Calculated properties

We ran r2SCAN on NbCuSn in Pnma, #62 and found that its formation energy from the elements is -0.1 eV atom⁻¹.
When In5P3As2 in C2 is calculated with rSCAN (remark: doubtful: it includes the strain energy of another functional's geometry), the formation energy from the elements is -0.4 eV atom⁻¹.
When MgCu₂SiS₂Te₂ in Fmm2, #42 is calculated with HSE06, the formation energy from the elements is -0.6 eV atom⁻¹.
We ran HSE06 on CoNi₂B in P1, #1 (remark: doubtful: it includes the strain energy of another functional's geometry) and found that its formation energy from the elements is -0.1 eV atom⁻¹.
When Cs₂Y₂S₃Te in P3m1, #156 is calculated with PET-OMAD-S (machine-learned potential), the formation energy from the elements is -1.8 eV atom⁻¹.
We ran OFR2 on LaYCo₂ in Amm2, #38 (remark: doubtful: it includes the strain energy of another functional's geometry) and found that its formation energy from the elements is -0.1 eV atom⁻¹.
When SnGeBi₄Te₈ in Cm, #8 is calculated with r2SCAN+D3(BJ), the formation energy from the elements is -0.2 eV atom⁻¹.
When Ga₅AlN₅P in Cm, #8 is calculated with r2SCAN, the formation energy from the elements is -0.6 eV atom⁻¹.
We ran PBEsol on YMnC₂ in P6₃/mmc, #194 and found that its formation energy from the elements is -0.3 eV atom⁻¹.
We ran HSE06 on La3Sc3As2S in Cm and found that its formation energy from the elements is -1.2 eV atom⁻¹.
When Au₄Cu₄Sn in I4/m, #87 is calculated with PBEsol, the formation energy from the elements is 0.0 eV atom⁻¹.
We ran BEEF-vdW on TiWCoRu5Al4 in Pmm2 (remark: doubtful: it includes the strain energy of another functional's geometry) and found that its formation energy from the elements is -0.6 eV atom⁻¹.
We ran MS0 on CsVCl₆ in C2/m, #12 (remark: doubtful: it includes the strain energy of another functional's geometry) and found that its formation energy from the elements is -1.4 eV atom⁻¹.
When GeS2 in Fdd2 is calculated with r2SCAN (remark: doubtful: it relaxed to a cell whose proportions differ from the given one's by over 8%), the formation energy from the elements is -0.4 eV atom⁻¹. In the lab, GeS2 (phase not stated) shows a formation enthalpy of -125.4 kJ/mol (298 K).
We ran PET-OMat-S (machine-learned potential) on ZrTiCu in I4mm, #107 and found that its formation energy from the elements is -0.1 eV atom⁻¹.
When ScHfCoZn in P4mm, #99 is calculated with PET-OMat-S (machine-learned potential), the formation energy from the elements is -0.3 eV atom⁻¹.
We ran HSE06 on GeSiC in I4₁md, #109 (remark: doubtful: it includes the strain energy of another functional's geometry) and found that its formation energy from the elements is 0.4 eV atom⁻¹.
We ran r2SCAN on SrPdCuGe₂ in I4̄m2, #119 and found that its formation energy from the elements is -0.6 eV atom⁻¹.
We ran r2SCAN on GeC7 in Cm and found that its formation energy from the elements is 0.7 eV atom⁻¹.
We ran LDA on NiCuAl₂ in Fm3̄m, #225 (remark: doubtful: it includes the strain energy of another functional's geometry) and found that its formation energy from the elements is -0.5 eV atom⁻¹.
We ran r2SCAN on WNi₂ in P6/mmm, #191 and found that its formation energy from the elements is 0.0 eV atom⁻¹.
When TiTaNi2Al4 in Pmm2 is calculated with SCAN+rVV10, the formation energy from the elements is -0.4 eV atom⁻¹.
When InAl₂AsSb₂ in Imm2, #44 is calculated with SG4 (remark: doubtful: it includes the strain energy of another functional's geometry), the formation energy from the elements is -0.1 eV atom⁻¹.
When Ag2Al in P21/m is calculated with TM (remark: doubtful: it includes the strain energy of another functional's geometry), the formation energy from the elements is -0.1 eV atom⁻¹.